A Ga atom (bonded to 4 O; 3.88 Å from the defect) at an O vacancy holding one H (charge +1; as H on metal; the missing O was bonded to 3 Ga and 1 Zn; nearest metals Ga at 1.7 Å, Ga at 2.1 Å, Ga at 2.3 Å, Zn at 2.8 Å and Ga at 3.5 Å) in a-Ga-Zn-O (cation ratio Ga:Zn = 5:1) was studied in HSE06 on r²SCAN geometries (remark: such values missed their lab check; a learned potential made the glass), where its quadrupole coupling C_Q of ⁷¹Ga equals 22.0 MHz.

Within r2SCAN, a Ga atom (bonded to 4 O; 3.42 Å from the defect) at an O vacancy (charge 0; the missing O was bonded to 3 Ga; nearest metals Ga at 1.5 Å, Ga at 1.6 Å, Ga at 2.1 Å, Ga at 3.3 Å and Ga at 3.4 Å) in a-In-Ga-O (cation ratio In:Ga = 1:5) (remark: such values missed their lab check; a learned potential made the glass) is found to have a quadrupole coupling C_Q of ⁷¹Ga of -20.0 MHz and a field-gradient asymmetry η of 0.57.